Simulation summary

Within optB88-vdW//r2SCAN+rVV10, a full inhibitor layer of benzaldehyde (bound by benzaldehyde → benzaldehyde*) on bare TiN(100) surface (1.78 nm² supercell, coverage of 2.2 molecules/nm²) (remark: r2SCAN+rVV10 missed its lab check on layers' densities and losses; some of the full layer's molecules are radicals) is found to have an average reaction energy per molecule of -1.93 eV.